Simulation summary

v2-sregTM predicts that Hf substituting for Nb in C15 NbCr2 (Fd-3m) (1 in 8) has an average DOS within approximately ±0.4 eV of the Fermi level of 1.016 states/eV per atom.